First-principles data

We ran r²SCAN+rVV10 on the (0001) facet of Ga₂O₃ in P-3m1 (remark: the crystal distorts in a learned potential) and found that its VBM depth below vacuum (semi-local functional) is 8.78 eV and its electron affinity E_ea calculated with a semilocal XC functional is 7.83 eV. Experiment gives Ga2O3 (C2/m) an electron affinity of 4 eV (approximate).